Relaxed structures from a DFT study of these cases:
- an O vacancy with 2 Al in place of 2 Hf beside it near the interface of amorphous HfO2 on amorphous In2O3
- an O vacancy near the interface of amorphous HfO2 on amorphous In2O3

They can include metastable forms and reference structures, such as a clean host or a free molecule. Learned potentials proposed many of the starting structures, and made any amorphous part.

A periodic cell (Al2Hf38In52O157, charge +3, net moment 1 μB), relaxed in r2SCAN:
249
Lattice="11 0 0 0 11 0 0 0 26.2338" pbc="T T T"
O 10.846 9.461 0.005
Hf 7.689 8.124 0.18
Hf 5.646 5.394 0.333
O 9.498 7.134 0.266
O 5.818 9.443 0.262
O 10.984 4.527 0.445
In 1.858 5.59 0.418
O 3.93 6.35 0.546
In 9.775 0.201 0.575
O 1.056 0.751 0.566
O 7.704 0.889 0.708
O 2.702 3.607 0.968
O 2.703 9.517 1.178
In 0.753 2.788 1.301
In 5.742 0.306 1.392
In 4.354 8.228 1.354
O 3.781 1.202 1.585
O 6.53 7.123 1.637
O 8.631 9.348 1.654
O 9.902 1.921 1.877
In 10.647 8.323 1.876
In 7.936 2.832 2.049
O 5.61 4.532 2.123
O 1.446 7.089 2.066
In 2.135 0.098 2.467
O 6.121 1.96 2.662
In 4.206 2.99 2.7
O 1.083 4.967 2.902
O 8.262 4.662 3.124
O 0.226 10.125 3.087
O 1.393 1.978 3.235
In 7.5 9.143 3.348
O 5.646 10.14 3.261
O 4.279 7.483 3.37
In 6.495 5.901 3.455
In 10.16 5.338 3.627
O 10.002 7.448 3.719
In 2.483 6.398 3.835
In 10.322 1.38 3.909
O 8.293 1.945 4.103
O 3.533 4.448 4.171
O 7.14 7.541 4.521
O 2.688 10.528 4.533
In 6.382 0.902 4.585
O 4.37 1.941 4.668
O 10.491 3.42 4.675
In 1.617 3.571 4.663
In 4.281 9.026 4.851
O 7.923 10.36 4.985
In 0.805 9.526 5.059
O 2.281 7.998 5.276
O 6.452 4.964 5.421
In 8.327 3.578 5.468
O 1.35 5.526 5.615
In 8.94 7.495 5.638
O 10.747 0.419 5.706
O 9.322 5.473 5.745
In 4.851 3.646 5.825
In 3.233 0.819 6.169
O 6.744 2.343 6.23
O 5.135 10.634 6.212
O 1.857 2.525 6.458
O 10.389 8.804 6.507
O 4.651 7.853 6.646
In 9.031 10.483 6.703
In 2.684 6.692 7.004
In 10.861 4.864 7.053
O 4.219 5.129 7.243
In 6.056 6.267 7.163
O 7.63 7.794 7.244
O 9.711 3.059 7.412
O 4.256 2.27 7.48
In 0.374 1.532 7.558
O 1.924 10.863 7.689
In 6.052 1.29 7.872
In 5.735 9.255 7.918
O 1.639 5.013 8.198
O 7.45 10.676 8.166
O 10.17 0.05 8.425
In 3.026 3.564 8.536
O 7.296 5.094 8.607
O 10.106 6.234 8.55
O 1.707 7.672 8.56
In 0.443 9.281 8.671
O 4.751 10.893 9.046
In 8.226 7.115 9.177
O 5.943 7.579 9.172
In 8.717 3.433 9.299
O 1.562 2.138 9.411
O 6.698 2.294 9.598
In 2.704 0.293 9.688
O 9.588 8.787 9.711
In 0.937 6.094 9.832
O 10.45 4.449 9.898
In 8.705 10.767 10.034
O 4.069 4.091 10.222
In 6.059 4.392 10.194
O 9.462 1.802 10.602
O 1.396 9.938 10.562
In 5.66 0.686 10.855
O 6.659 9.833 11.046
In 0.465 2.932 11.098
O 7.891 4.207 11.239
O 7.928 7.237 11.255
In 5.69 7.879 11.266
O 3.569 7.397 11.427
O 3.702 0.872 11.469
O 1.671 4.779 11.476
O 0.509 7.199 11.52
O 5.75 5.767 11.797
In 9.697 8.26 11.854
In 3.668 5.306 12.014
In 2.036 8.624 12.104
O 9.092 10.304 12.093
In 8.348 2.536 12.371
O 6.797 1.155 12.461
O 1.142 1.677 12.792
O 10.285 3.705 12.756
In 7.748 5.728 12.771
In 0.247 5.545 12.994
In 3.29 1.87 13.226
O 4.363 3.595 13.209
In 10.651 0.077 13.253
In 7.174 10.222 13.293
O 9.515 6.794 13.435
O 5.773 8.564 13.369
O 0.2 9.085 13.368
O 3.139 9.039 13.865
O 9.396 1.637 13.975
O 7.211 3.561 14.043
O 4.039 6.113 14.173
O 1.515 4.153 14.274
Al 4.376 7.91 14.548
Hf 0.184 2.731 14.613
O 6.828 6.002 14.601
O 0.801 6.576 14.728
Hf 5.387 4.392 14.793
O 8.619 9.258 14.767
O 3.899 0.761 14.949
O 7.05 0.535 15.09
O 0.605 0.576 15.116
Hf 10.412 8.069 15.142
In 2.316 10.379 15.242
Hf 7.983 2.353 15.521
Hf 2.427 5.63 15.529
O 9.711 3.8 15.561
O 5.741 8.347 15.632
O 3.553 3.929 15.911
O 1.137 8.787 15.896
O 5.899 2.7 16.218
O 3.323 7.463 16.238
O 9.197 6.691 16.283
Al 5.039 1.069 16.374
Hf 7.055 6.95 16.364
Hf 8.09 10.342 16.451
O 9.207 1.054 16.56
O 0.878 2.505 16.586
O 5.625 5.455 16.67
O 10.074 9.681 16.959
Hf 9.388 4.865 17.223
O 1.699 5.199 17.341
O 6.054 10.843 17.276
Hf 0.109 0.756 17.367
O 8.02 3.389 17.38
O 3.725 1.325 17.587
Hf 2.566 3.201 17.601
Hf 2.13 8.321 17.599
O 7.687 8.562 17.562
O 1.784 10.448 17.602
Hf 6.228 4.114 17.98
O 7.584 5.764 18.18
O 0.383 7.484 18.182
O 4.37 3.609 18.539
Hf 9.726 8.71 18.737
O 8.32 10.527 18.742
O 10.549 4.471 18.755
O 1.489 1.684 18.894
O 10.09 1.532 19.029
Hf 6.434 9.816 18.981
O 3.228 9.182 19.153
Hf 2.979 0.259 19.269
O 2.917 6.634 19.279
O 5.812 7.95 19.34
Hf 1.069 5.842 19.405
O 2.097 3.967 19.605
O 8.974 7.275 19.884
O 4.965 10.891 19.855
Hf 0.207 2.931 20.088
O 6.141 4.509 20.066
Hf 7.096 6.469 20.191
O 10.431 9.901 20.155
Hf 8.877 0.646 20.4
Hf 4.076 3.671 20.513
Hf 3.975 7.75 20.451
O 7.17 1.847 20.575
O 0.481 7.411 20.718
O 3.614 1.75 20.781
O 7.135 10.254 21.01
O 1.893 10.769 21.136
O 0.221 4.908 21.18
O 8.404 5.18 21.248
O 9.543 2.515 21.308
O 5.407 6.698 21.438
Hf 5.626 0.811 21.55
Hf 0.797 9.144 21.701
Hf 7.435 3.539 21.802
Hf 9.851 6.56 21.842
O 3.171 4.769 21.931
O 1.054 2.485 21.95
O 7.757 7.597 22.005
O 2.752 8.111 21.996
O 5.355 2.879 22.138
O 9.291 0.131 22.33
O 9.976 8.547 22.632
O 4.229 10.931 22.702
Hf 2.425 1.052 22.76
Hf 8.01 9.567 22.843
Hf 1.285 4.433 22.984
Hf 10.199 1.792 23.246
O 6.42 4.822 23.158
O 0.636 6.449 23.217
Hf 6.395 6.834 23.347
O 6.757 0.353 23.49
O 8.182 2.82 23.505
Hf 4.411 4.394 23.586
O 6.124 8.864 23.613
O 0.765 0.591 23.749
O 2.98 2.806 23.768
O 1.134 9.029 23.807
O 9.222 6.271 23.904
O 4.486 6.447 23.893
Hf 2.583 7.313 23.948
O 10.754 3.643 24.012
O 2.473 5.206 24.495
Hf 4.988 10.309 24.504
Hf 10.452 7.861 24.669
O 8.555 9.009 24.782
O 3.09 0.391 24.859
O 3.514 8.883 24.921
O 9.328 1.144 24.995
Hf 7.4 1.79 25.07
In 9.402 4.731 25.329
O 6.832 6.573 25.378
O 4.98 3.853 25.469
O 5.463 1.102 25.575
O 1.285 7.369 25.617
Hf 1.778 10.018 25.574
In 3.552 2.2 25.836
O 7.789 3.646 26.212

A periodic cell (Al2Hf38In52O157, charge +4), relaxed in r2SCAN:
249
Lattice="11 0 0 0 11 0 0 0 26.2338" pbc="T T T"
Hf 7.675 8.109 0.208
O 5.788 9.431 0.244
Hf 5.598 5.418 0.332
O 9.479 7.127 0.262
O 1.044 0.781 0.549
O 10.957 4.525 0.47
In 1.825 5.591 0.484
O 3.892 6.381 0.504
In 9.767 0.192 0.597
O 7.695 0.867 0.711
O 2.694 3.619 0.971
O 2.696 9.592 1.123
In 4.283 8.248 1.349
In 5.724 0.303 1.384
In 0.746 2.812 1.356
O 3.776 1.225 1.574
O 6.503 7.109 1.612
O 8.643 9.341 1.64
O 9.89 1.918 1.876
In 10.7 8.315 1.874
In 7.927 2.835 2.038
O 1.47 7.123 2.03
O 5.582 4.552 2.112
In 2.13 0.112 2.46
O 6.11 1.969 2.643
In 4.195 3.009 2.704
O 1.046 4.83 2.939
O 8.23 4.666 3.125
O 0.219 10.144 3.079
O 5.648 10.147 3.245
O 1.383 1.954 3.256
In 7.523 9.185 3.346
In 6.452 5.941 3.448
O 4.273 7.476 3.351
In 10.142 5.341 3.592
O 10.034 7.448 3.711
In 2.42 6.411 3.794
In 10.305 1.37 3.908
O 8.279 1.961 4.078
O 3.516 4.474 4.17
O 7.174 7.567 4.492
O 2.705 10.539 4.519
In 6.37 0.922 4.572
O 4.369 1.972 4.658
O 10.456 3.407 4.691
In 1.597 3.575 4.671
In 4.284 9.028 4.827
In 0.827 9.552 5.05
O 7.955 10.412 4.955
O 2.288 8.01 5.263
In 8.294 3.63 5.404
O 6.425 5.017 5.407
O 1.349 5.55 5.609
In 8.971 7.521 5.628
O 10.778 0.454 5.708
O 9.301 5.491 5.701
In 4.829 3.691 5.814
In 3.251 0.839 6.157
O 6.74 2.406 6.189
O 5.153 10.668 6.164
O 1.887 2.542 6.456
O 10.409 8.848 6.49
O 4.676 7.887 6.629
In 9.064 10.532 6.679
In 10.84 4.942 7.034
In 2.697 6.717 6.992
In 6.081 6.308 7.151
O 7.64 7.857 7.212
O 4.237 5.169 7.266
O 4.276 2.307 7.473
O 9.776 3.111 7.469
In 0.399 1.578 7.566
O 1.942 10.879 7.678
In 6.09 1.355 7.839
In 5.804 9.31 7.845
O 7.478 10.749 8.085
O 1.638 5.025 8.194
O 10.198 0.092 8.423
O 10.156 6.399 8.419
In 3.05 3.601 8.541
O 7.352 5.152 8.612
O 1.762 7.714 8.576
In 0.462 9.307 8.64
O 4.785 10.931 9.003
In 8.317 7.17 9.129
O 5.998 7.643 9.132
In 8.795 3.499 9.337
O 1.623 2.146 9.432
O 6.744 2.348 9.576
In 2.746 0.29 9.659
O 9.632 8.858 9.725
In 0.864 6.131 9.773
O 10.509 4.456 10.044
In 8.731 10.824 10.02
O 4.111 4.09 10.236
In 6.097 4.431 10.162
O 9.49 1.829 10.645
O 1.412 9.979 10.581
In 5.713 0.751 10.782
O 6.844 9.979 10.875
In 0.533 2.954 11.11
O 8.022 7.277 11.248
In 5.741 7.953 11.158
O 7.902 4.234 11.276
O 3.758 0.792 11.47
O 1.718 4.823 11.511
O 0.525 7.245 11.506
O 3.603 7.447 11.453
O 5.778 5.827 11.754
In 9.743 8.362 11.84
In 3.705 5.352 11.989
In 2.069 8.667 12.104
O 9.141 10.397 12.149
In 8.372 2.552 12.388
O 6.749 1.231 12.474
In 7.744 5.793 12.742
O 10.305 3.757 12.788
O 1.232 1.824 12.912
In 0.244 5.62 12.879
O 5.844 8.651 13.111
In 3.42 1.794 13.216
O 4.325 3.622 13.221
In 7.183 10.287 13.217
In 10.741 0.137 13.277
O 0.201 9.11 13.387
O 9.59 6.814 13.497
O 3.179 8.969 13.929
O 9.472 1.708 14.021
O 7.211 3.539 14.074
O 4.098 6.171 14.216
Al 4.656 7.974 14.281
O 1.228 4.639 14.46
Hf 0.168 2.888 14.613
O 6.83 6.009 14.583
O 8.47 9.229 14.743
Hf 5.409 4.368 14.774
O 3.964 0.702 14.943
O 7.079 0.545 15.073
O 1.054 7.1 15.077
Hf 10.117 8.104 15.146
O 0.667 0.44 15.155
In 2.407 10.285 15.308
Hf 7.992 2.356 15.556
O 9.659 3.823 15.624
Hf 2.583 5.669 15.681
O 5.609 8.292 15.729
O 1.088 8.383 15.809
O 3.504 3.859 15.87
O 5.888 2.678 16.228
O 9.149 6.704 16.305
Al 5.044 1.043 16.384
Hf 6.874 6.981 16.365
O 0.862 2.476 16.536
Hf 8.033 10.342 16.456
O 9.217 1.003 16.563
O 3.271 7.346 16.598
O 5.551 5.394 16.652
O 10.059 9.562 16.846
Hf 0.121 0.703 17.296
Hf 9.308 4.886 17.289
O 6.086 10.85 17.284
O 7.993 3.354 17.432
O 1.727 5.095 17.414
O 1.769 10.259 17.442
O 3.701 1.232 17.576
Hf 2.537 3.136 17.605
O 7.653 8.534 17.57
Hf 2.115 8.207 17.827
Hf 6.186 4.075 17.985
O 7.506 5.74 18.195
O 0.314 7.367 18.245
O 4.336 3.541 18.537
Hf 9.665 8.635 18.694
O 8.334 10.477 18.715
O 1.478 1.587 18.83
O 10.511 4.403 18.766
O 10.1 1.45 19.014
Hf 6.431 9.773 18.988
Hf 2.989 0.231 19.309
O 3.165 9.171 19.296
O 2.847 6.633 19.351
O 5.776 7.926 19.375
Hf 1.033 5.734 19.453
O 2.069 3.865 19.631
O 4.972 10.875 19.836
O 8.955 7.225 19.881
Hf 0.184 2.846 20.09
O 6.095 4.465 20.069
O 10.447 9.794 20.097
Hf 7.065 6.423 20.207
Hf 8.868 0.601 20.385
Hf 4.064 3.617 20.523
Hf 3.966 7.699 20.534
O 7.166 1.8 20.569
O 3.581 1.691 20.78
O 0.479 7.326 20.771
O 7.142 10.206 20.984
O 0.191 4.829 21.198
O 8.38 5.13 21.237
O 1.839 10.753 21.158
O 9.531 2.458 21.296
O 5.394 6.639 21.462
Hf 5.63 0.762 21.564
Hf 0.773 9.106 21.709
Hf 7.416 3.491 21.805
O 3.166 4.748 21.909
Hf 9.818 6.509 21.859
O 1.028 2.42 21.958
O 7.743 7.547 22.008
O 2.728 8.089 22.038
O 5.336 2.824 22.13
O 9.316 0.07 22.302
O 9.95 8.504 22.622
O 4.211 10.879 22.681
Hf 2.423 1.02 22.77
Hf 7.995 9.532 22.838
Hf 1.289 4.367 22.998
O 6.404 4.783 23.151
O 0.647 6.417 23.184
Hf 10.186 1.745 23.255
Hf 6.396 6.8 23.375
O 6.746 0.312 23.453
O 8.181 2.764 23.487
Hf 4.393 4.382 23.591
O 6.095 8.831 23.583
O 2.946 2.807 23.744
O 0.774 0.56 23.807
O 1.093 9.005 23.817
O 9.229 6.236 23.903
O 4.48 6.429 23.91
O 10.743 3.602 24.017
Hf 2.564 7.29 23.983
O 2.464 5.181 24.491
Hf 4.977 10.278 24.507
Hf 10.409 7.871 24.68
O 3.112 0.418 24.832
O 8.519 8.98 24.771
O 3.463 8.892 24.916
O 9.31 1.074 24.98
Hf 7.398 1.768 25.082
In 9.405 4.716 25.344
O 6.842 6.543 25.379
O 4.968 3.847 25.467
Hf 1.738 10.099 25.527
O 5.466 1.085 25.552
O 1.204 7.272 25.587
In 3.547 2.211 25.844
O 7.807 3.596 26.19
O 10.844 9.455 26.225

A periodic cell (Al2Hf38In52O157, charge +2), relaxed in r2SCAN:
249
Lattice="11 0 0 0 11 0 0 0 26.2338" pbc="T T T"
O 10.845 9.502 0.006
O 9.495 7.133 0.23
Hf 7.675 8.132 0.228
Hf 5.711 5.407 0.35
O 5.779 9.412 0.298
O 10.988 4.575 0.441
In 1.839 5.669 0.524
O 3.974 6.352 0.47
In 9.789 0.249 0.606
O 1.04 0.844 0.553
O 7.704 0.898 0.717
O 2.719 3.67 0.974
O 2.734 9.713 1.081
In 4.146 8.229 1.308
In 5.728 0.301 1.418
In 0.766 2.903 1.42
O 3.788 1.266 1.602
O 6.655 7.005 1.607
O 8.667 9.348 1.656
O 9.908 1.971 1.894
In 10.772 8.318 1.882
O 1.613 7.259 2.02
In 7.933 2.842 2.068
O 5.618 4.543 2.136
In 2.138 0.156 2.468
O 6.123 1.971 2.661
In 4.218 3.032 2.728
O 1.065 4.772 2.916
O 8.283 4.647 3.145
O 0.245 10.16 3.087
O 1.397 1.955 3.29
O 4.304 7.486 3.306
O 5.705 10.167 3.294
In 7.568 9.176 3.369
In 6.526 5.908 3.467
In 10.195 5.317 3.632
O 10.071 7.439 3.712
In 2.409 6.408 3.762
In 10.328 1.387 3.921
O 8.293 1.923 4.096
O 3.544 4.481 4.196
O 7.204 7.553 4.503
O 2.758 10.536 4.504
In 6.405 0.915 4.593
O 4.407 1.963 4.679
In 1.609 3.595 4.685
O 10.468 3.388 4.753
In 4.312 9.006 4.798
In 0.874 9.563 5.049
O 7.967 10.37 5.019
O 2.313 8.005 5.253
O 6.46 4.981 5.429
In 8.354 3.571 5.467
O 1.317 5.569 5.592
In 9.009 7.513 5.643
O 10.801 0.447 5.708
O 9.296 5.484 5.71
In 4.858 3.671 5.838
In 3.295 0.827 6.155
O 6.777 2.36 6.236
O 5.21 10.662 6.204
O 1.941 2.548 6.461
O 10.451 8.851 6.484
O 4.695 7.861 6.581
In 9.093 10.52 6.706
In 2.691 6.689 6.981
In 10.815 4.952 7.07
In 6.084 6.288 7.15
O 7.646 7.878 7.202
O 4.24 5.147 7.266
O 9.741 3.076 7.439
In 0.435 1.584 7.531
O 4.309 2.276 7.503
O 2 10.853 7.62
In 5.826 9.269 7.809
In 6.115 1.313 7.886
O 1.639 5.007 8.169
O 7.544 10.718 8.235
O 10.297 0.06 8.389
O 10.18 6.507 8.352
In 3.028 3.565 8.518
O 7.344 5.119 8.609
O 1.83 7.666 8.609
In 0.455 9.18 8.587
O 4.835 10.868 9.036
In 8.33 7.141 9.097
O 5.967 7.596 9.079
In 8.792 3.478 9.33
O 1.613 2.11 9.404
In 2.738 0.263 9.609
O 6.77 2.312 9.604
O 9.617 8.858 9.724
In 0.798 6.059 9.766
O 10.533 4.352 9.966
In 8.924 10.88 9.992
O 4.092 4.045 10.216
In 6.086 4.357 10.152
O 1.396 9.936 10.491
O 9.516 1.811 10.66
In 5.674 0.624 10.848
In 0.498 2.923 11.115
In 5.601 7.79 11.118
O 7.923 7.267 11.183
O 7.896 4.226 11.279
O 3.7 0.844 11.418
O 3.552 7.337 11.402
O 6.303 9.694 11.407
O 1.667 4.775 11.539
O 0.474 7.177 11.498
O 5.735 5.762 11.743
In 9.685 8.262 11.845
In 3.656 5.256 11.975
In 2.014 8.589 11.961
O 9.066 10.291 12.059
O 6.873 1.14 12.377
In 8.374 2.564 12.412
In 7.721 5.802 12.71
O 1.14 1.636 12.828
O 10.287 3.68 12.856
In 0.234 5.548 13.012
In 3.288 1.851 13.148
O 4.379 3.55 13.179
In 10.598 0.04 13.295
In 7.193 10.227 13.286
O 9.503 6.796 13.426
O 0.235 9.085 13.396
O 5.905 8.444 13.717
O 3.144 8.956 13.731
O 9.389 1.585 14.019
O 7.18 3.387 14.124
O 3.949 6.017 14.144
O 1.476 4.142 14.309
O 6.759 5.87 14.531
Hf 0.157 2.699 14.632
Al 4.154 7.76 14.573
O 8.66 9.226 14.708
Hf 5.392 4.26 14.788
O 0.784 6.58 14.818
O 3.935 0.713 14.859
In 2.32 10.373 14.982
O 7.099 0.416 15.073
O 0.616 0.562 15.172
Hf 10.406 8.071 15.213
O 5.754 8.299 15.212
Hf 2.4 5.528 15.532
Hf 7.97 2.226 15.588
O 9.664 3.695 15.633
O 3.537 3.825 15.915
O 1.209 8.965 15.956
O 5.853 2.612 16.237
O 9.092 6.578 16.213
O 3.312 7.433 16.194
Hf 7.042 6.854 16.297
Al 4.94 1.023 16.4
Hf 8.076 10.192 16.46
O 9.235 0.891 16.62
O 0.863 2.514 16.625
O 5.593 5.381 16.651
O 9.876 9.21 16.954
Hf 9.323 4.811 17.248
O 7.151 8.561 17.327
O 6.074 10.968 17.322
Hf 0.121 0.798 17.441
O 7.977 3.302 17.443
O 1.767 5.121 17.375
O 3.499 1.083 17.488
Hf 2.553 3.157 17.628
Hf 2.147 8.32 17.615
Hf 6.189 4.046 17.987
O 0.453 7.338 18.052
O 7.545 5.725 18.158
O 1.22 10.214 18.228
O 4.398 3.327 18.557
O 10.557 4.465 18.733
O 8.393 10.311 18.762
O 1.484 1.721 18.938
O 10.058 1.547 19.046
Hf 10.065 8.724 18.954
O 3.385 9.2 18.999
Hf 6.413 9.83 18.968
O 2.91 6.695 19.268
Hf 2.899 0.214 19.365
Hf 1.099 5.818 19.366
O 5.824 7.993 19.43
O 2.129 3.98 19.613
O 8.911 7.383 19.784
O 4.936 10.902 19.894
O 6.075 4.534 20.035
Hf 0.18 2.952 20.116
Hf 7.073 6.493 20.174
Hf 8.863 0.612 20.431
O 10.383 10.045 20.416
Hf 4.08 3.644 20.532
O 0.369 7.586 20.539
Hf 3.985 7.795 20.458
O 7.156 1.87 20.578
O 3.565 1.737 20.838
O 7.132 10.294 21.014
O 0.219 4.973 21.136
O 8.406 5.203 21.195
O 1.914 10.757 21.187
O 9.533 2.528 21.316
O 5.368 6.694 21.421
Hf 5.629 0.814 21.575
Hf 7.426 3.56 21.802
Hf 9.821 6.603 21.839
Hf 0.794 9.181 21.787
O 3.165 4.775 21.91
O 1.042 2.525 21.958
O 7.745 7.599 21.986
O 2.717 8.142 21.97
O 5.346 2.891 22.135
O 9.198 0.213 22.409
O 9.943 8.573 22.654
O 4.22 10.947 22.722
Hf 2.448 1.112 22.788
Hf 7.986 9.601 22.874
Hf 1.279 4.487 22.973
O 6.402 4.864 23.115
O 0.667 6.536 23.081
Hf 10.182 1.843 23.275
Hf 6.36 6.872 23.339
O 6.731 0.374 23.52
O 8.149 2.842 23.502
Hf 4.389 4.445 23.594
O 6.09 8.901 23.58
O 0.76 0.619 23.752
O 2.967 2.863 23.773
O 1.111 9.072 23.837
O 9.264 6.287 23.869
O 4.455 6.499 23.857
O 10.726 3.718 23.983
Hf 2.55 7.346 23.964
O 2.455 5.25 24.467
Hf 4.974 10.333 24.535
Hf 10.421 7.91 24.689
O 3.099 0.484 24.838
O 8.523 9.035 24.793
O 3.469 8.937 24.916
O 9.33 1.221 25.03
Hf 7.386 1.832 25.102
O 6.835 6.607 25.333
O 5.014 3.873 25.442
In 9.407 4.806 25.371
O 5.463 1.112 25.61
O 1.223 7.326 25.573
Hf 1.738 10.164 25.551
In 3.562 2.264 25.869
O 7.772 3.7 26.22

A periodic cell (Al2Hf38In52O157), relaxed in r2SCAN:
249
Lattice="11 0 0 0 11 0 0 0 26.2338" pbc="T T T"
O 10.84 9.488 0.003
O 9.494 7.131 0.243
Hf 7.683 8.133 0.208
Hf 5.63 5.425 0.345
O 5.794 9.437 0.269
O 10.985 4.571 0.426
In 1.817 5.685 0.527
O 3.926 6.391 0.511
In 9.804 0.239 0.601
O 1.046 0.817 0.565
O 7.704 0.883 0.726
O 2.712 3.661 0.982
O 2.759 9.661 1.098
In 5.718 0.312 1.399
In 0.759 2.903 1.434
In 4.26 8.25 1.377
O 3.772 1.25 1.592
O 6.553 7.103 1.632
O 8.652 9.33 1.655
O 9.901 1.963 1.888
In 10.727 8.299 1.883
In 7.924 2.838 2.057
O 5.595 4.558 2.127
O 1.528 7.215 2.059
In 2.121 0.125 2.456
O 6.101 1.979 2.65
In 4.191 3.028 2.712
O 1.038 4.72 2.914
O 8.277 4.679 3.062
O 0.213 10.142 3.079
O 5.659 10.141 3.247
O 1.378 1.922 3.293
In 7.521 9.145 3.35
O 4.266 7.475 3.359
In 6.525 5.901 3.459
In 10.18 5.298 3.637
O 10.033 7.419 3.723
In 2.377 6.389 3.774
In 10.297 1.365 3.916
O 8.263 1.94 4.084
O 3.514 4.467 4.188
O 7.178 7.54 4.517
O 2.706 10.516 4.509
In 6.367 0.898 4.574
O 4.362 1.949 4.661
O 10.44 3.364 4.742
In 1.583 3.56 4.689
In 4.271 8.999 4.843
In 0.828 9.536 5.044
O 7.951 10.385 4.951
O 2.279 7.987 5.271
O 6.449 4.962 5.412
In 8.338 3.537 5.504
O 1.283 5.541 5.578
O 10.765 0.424 5.705
O 9.279 5.449 5.708
In 8.988 7.479 5.654
In 4.835 3.661 5.816
In 3.241 0.81 6.158
O 6.726 2.346 6.213
O 5.138 10.635 6.171
O 1.872 2.504 6.464
O 10.41 8.832 6.474
O 4.67 7.859 6.628
In 9.055 10.498 6.678
In 2.667 6.677 6.986
In 10.8 4.896 7.078
O 4.228 5.138 7.242
In 6.067 6.274 7.151
O 7.628 7.832 7.212
O 9.687 3.031 7.408
O 4.264 2.279 7.471
In 0.39 1.522 7.567
O 1.938 10.829 7.653
In 6.057 1.302 7.863
In 5.789 9.26 7.881
O 1.649 4.995 8.143
O 7.459 10.707 8.067
O 10.17 6.451 8.339
O 10.191 0.034 8.419
In 3.026 3.557 8.545
O 7.344 5.082 8.574
O 1.788 7.662 8.59
In 0.453 9.219 8.633
O 4.757 10.887 9.011
In 8.335 7.092 9.094
O 5.957 7.553 9.116
In 8.781 3.399 9.329
O 1.623 2.082 9.405
O 6.703 2.295 9.596
In 2.728 0.243 9.667
In 0.798 6.042 9.745
O 9.623 8.81 9.715
O 10.572 4.263 9.865
In 8.693 10.743 10.023
O 4.115 4.082 10.205
In 6.105 4.402 10.156
O 1.427 9.898 10.548
O 9.427 1.721 10.631
In 5.689 0.683 10.832
O 6.8 9.905 10.787
In 0.503 2.891 11.103
O 7.924 4.186 11.236
O 7.992 7.193 11.186
In 5.78 7.899 11.166
O 3.732 0.845 11.471
O 1.721 4.755 11.464
O 0.528 7.149 11.478
O 3.643 7.405 11.456
O 5.788 5.764 11.77
In 9.741 8.244 11.809
In 3.697 5.316 11.974
In 2.074 8.58 12.087
O 9.097 10.259 12.146
In 8.356 2.509 12.375
O 6.779 1.135 12.487
O 1.159 1.65 12.788
O 10.295 3.682 12.789
In 7.764 5.723 12.75
In 0.312 5.493 12.951
O 5.897 8.622 13.129
In 3.308 1.865 13.222
O 4.357 3.613 13.217
In 10.667 0.047 13.272
O 0.26 9.056 13.313
In 7.238 10.235 13.313
O 9.548 6.776 13.408
O 3.221 8.989 13.889
O 9.395 1.618 13.984
O 7.217 3.581 14.041
O 4.098 6.174 14.216
O 1.533 4.119 14.29
Al 4.672 7.978 14.307
Hf 0.19 2.724 14.616
O 6.837 6.043 14.577
O 0.868 6.564 14.652
Hf 5.388 4.427 14.785
O 8.698 9.268 14.838
O 3.897 0.763 14.966
O 7.093 0.524 15.106
O 0.629 0.553 15.107
Hf 10.403 7.964 15.06
In 2.335 10.32 15.229
Hf 7.984 2.371 15.521
O 9.716 3.8 15.586
Hf 2.457 5.671 15.575
O 5.643 8.29 15.755
O 3.566 3.955 15.932
O 1.044 8.782 15.883
O 5.899 2.695 16.218
O 9.217 6.699 16.276
Al 5.028 1.077 16.394
Hf 6.963 7.012 16.354
O 3.153 7.318 16.529
Hf 8.133 10.374 16.495
O 9.217 1.103 16.573
O 0.891 2.485 16.583
O 5.629 5.446 16.661
O 10.128 9.825 17.128
Hf 9.373 4.888 17.232
O 1.62 5.115 17.348
O 6.064 10.861 17.286
Hf 0.111 0.748 17.381
O 8.005 3.406 17.381
O 1.857 10.491 17.523
O 3.752 1.342 17.633
Hf 2.547 3.207 17.596
Hf 1.996 8.361 17.63
O 7.743 8.573 17.597
Hf 6.216 4.124 17.984
O 7.56 5.772 18.208
O 0.305 7.433 18.206
O 4.346 3.655 18.547
O 10.496 4.447 18.79
Hf 9.688 8.705 18.769
O 8.271 10.563 18.775
O 1.466 1.652 18.91
Hf 6.412 9.81 18.977
O 10.075 1.514 19.055
O 3.075 9.158 19.244
Hf 2.96 0.252 19.272
O 5.781 7.943 19.334
Hf 1.047 5.809 19.42
O 2.914 6.52 19.405
O 2.063 3.924 19.622
O 8.953 7.262 19.924
O 4.926 10.836 19.872
Hf 0.184 2.915 20.102
O 6.123 4.503 20.083
Hf 7.074 6.464 20.2
O 10.396 9.894 20.19
Hf 8.853 0.649 20.424
Hf 4.052 3.678 20.518
Hf 3.947 7.733 20.47
O 7.14 1.845 20.585
O 0.466 7.402 20.723
O 3.612 1.744 20.773
O 7.108 10.252 21.024
O 0.204 4.901 21.196
O 1.855 10.791 21.17
O 9.516 2.517 21.324
O 8.376 5.179 21.274
O 5.396 6.701 21.454
Hf 5.599 0.801 21.557
Hf 0.789 9.135 21.703
Hf 7.401 3.538 21.816
O 3.148 4.762 21.942
Hf 9.832 6.558 21.852
O 1.026 2.481 21.974
O 7.734 7.611 22.018
O 2.736 8.107 22.019
O 5.327 2.875 22.152
O 9.271 0.137 22.354
O 9.959 8.55 22.631
O 4.205 10.931 22.707
Hf 2.406 1.062 22.781
Hf 7.987 9.571 22.857
Hf 1.267 4.442 23.014
O 6.395 4.824 23.168
O 0.613 6.455 23.223
Hf 10.176 1.804 23.268
Hf 6.388 6.837 23.362
O 6.729 0.355 23.493
O 8.151 2.8 23.505
Hf 4.382 4.41 23.605
O 6.101 8.867 23.623
O 0.754 0.612 23.802
O 2.943 2.831 23.782
O 1.111 9.052 23.796
O 9.195 6.285 23.898
O 4.475 6.461 23.902
O 10.711 3.662 24.011
Hf 2.563 7.322 23.969
O 2.458 5.226 24.505
Hf 4.973 10.316 24.521
Hf 10.435 7.883 24.67
O 3.091 0.436 24.846
O 8.535 9.017 24.786
O 3.484 8.915 24.897
O 9.311 1.143 25.007
Hf 7.388 1.798 25.097
In 9.391 4.781 25.36
O 6.833 6.577 25.381
O 4.973 3.867 25.477
O 5.454 1.111 25.59
O 1.257 7.393 25.603
Hf 1.749 10.085 25.552
In 3.519 2.232 25.863
O 7.789 3.642 26.203
